DFT results

* rock-salt-structured CaO with Ca-site Zn substitution (1 in 16 f.u.), I4mm structure at its equilibrium lattice parameters: r²SCAN+rVV10 (remark: not checked against measurements; functionals give different space groups) O weight at the valence band maximum (VBM) 0.98, Ca-projected weight of the conduction band edge 0.96
* RP-phase Sr5Ti4O13 with 1 Pb_Sr per 2 f.u., P1 space group, no applied stress: r²SCAN+rVV10 (remark: not checked against measurements) O weight at the valence band maximum (VBM) 0.63, Pb weight at the valence band maximum (VBM) 0.32, Ti-projected weight of the conduction band edge 0.95
* rock-salt MgO with 1 Ge for Mg and 1 Mg vacancy in 16 formula units, lowest arrangement found, stress-free, space group I4/mmm: r²SCAN+rVV10 (remark: not checked against measurements) O weight at the valence band maximum (VBM) 0.97, O-projected weight of the conduction band edge 0.49, Ge-projected weight of the conduction band edge 0.29, Mg-projected weight of the conduction band edge 0.22
* a (111) superlattice of rock-salt SrO and BaO, 2 and 2 cation planes in turn, stress-free, space group R-3m: r²SCAN+rVV10 (remark: not checked against measurements) O weight at the valence band maximum (VBM) 0.85, Ba weight at the valence band maximum (VBM) 0.12, Ba-projected weight of the conduction band edge 0.61, Sr-projected weight of the conduction band edge 0.33, O-projected weight of the conduction band edge 0.06
* (111) superlattice composed of the perovskites CaTiO3 and CaHfO3, layers alternately 2 and 2 cation planes thick, stress-free, Pc space group: r²SCAN+rVV10 (remark: not checked against measurements) O weight at the valence band maximum (VBM) 0.93, Ti-projected weight of the conduction band edge 0.84, Hf-projected weight of the conduction band edge 0.07, O-projected weight of the conduction band edge 0.07
* (Nd, F) co-doped anatase TiO2 (1 Nd_Ti + 1 F_O in 16 f.u.), most stable configuration found, fully relaxed cell, P1 symmetry: r²SCAN+rVV10 (remark: not checked against measurements; 4f levels left out) O weight at the valence band maximum (VBM) 0.96, Ti-projected weight of the conduction band edge 0.98
* rock-salt CaO with 2 Zn for Ca in 16 formula units, one quasi-random cell, stress-free, space group Fmm2: r²SCAN+rVV10 (remark: not checked against measurements) O weight at the valence band maximum (VBM) 0.98, Ca-projected weight of the conduction band edge 0.38, Zn-projected weight of the conduction band edge 0.33, O-projected weight of the conduction band edge 0.29